When a film of tetragonal CdSnAs₂(100) on chalcopyrite CuAlTe₂(001), fit 2 is calculated with r²SCAN+rVV10 with HSE06 band edges (remark: not checked against measurements), the valence offset (film less substrate) is -0.11 eV and the conduction offset (film less substrate) is -2.03 eV.
When orthorhombic GeSe(100) on trigonal Nd₂O₂S(0001) is calculated with r²SCAN+rVV10, the work of separation is 0.50 J/m², the shortest distance across is 1.98 Å and the interface dipole is 0.88 eV.
When the Al(001)–Mo₂C(110) interface is calculated with r²SCAN+rVV10, the spacing is 1.47 Å.
When a-SiO₂/largely crystalline HfO₂ with a layer of (La,Nb)Ox, La:Nb = 50:50 is calculated with r2SCAN (remark: a learned potential made the glass), the threshold shift is -0.347 V, the added thickness is 3.125 Å and the energy per cation from its crystalline oxide is -0.415 eV.
When amorphous Al₂O₃ with a crystalline W₃AlC₄ metal gate, interfacial oxygen 2 nm⁻² is calculated with r2SCAN (remark: a learned potential made the glass), the work function of the parted electrode is 4.891 eV and the unrelaxed work of separation is 1.969 J/m².
When a film of cubic InAs(100) on trigonal BaZnO₂(011̄2) is calculated with r²SCAN+rVV10 with HSE06 band edges, the valence offset (film less substrate) is 2.12 eV and the conduction offset (film less substrate) is -1.57 eV.
When a ScSb contact on SiGe(110) is calculated with r²SCAN with HSE06 band edges (remark: this method failed its lab check), the electron barrier is 0.10 eV and the hole barrier is 0.93 eV.
We ran r²SCAN+rVV10 on the Al₃Sc(111)–AlF₃(101̄0) interface and found that its spacing is 1.78 Å.
We ran r2SCAN on amorphous Al₂O₃ with a crystalline Pt₃Mo metal gate, interfacial oxygen 7 nm⁻² (remark: a learned potential made the glass) and found that its work function of the parted electrode is 5.998 eV and its unrelaxed work of separation is 2.282 J/m².
We ran r²SCAN+rVV10 on trigonal GeO₂(101̄0) on fcc Pt(111) (remark: this method missed its lab check) and found that its electronic permittivity of the film along the normal is 2.99.
We ran r²SCAN+rVV10 on Fdd2 PtF4(110) on I4/m Ga2Te5(100) and found that its work of separation is 1.36 J/m², its shortest distance across is 1.89 Å and its interface dipole is 3.08 eV.
We ran r2SCAN on amorphous HfO₂ with a crystalline VN metal gate, interfacial oxygen 7 nm⁻² (remark: a learned potential made the glass; this method failed its lab check) and found that its effective work function is 4.143 eV.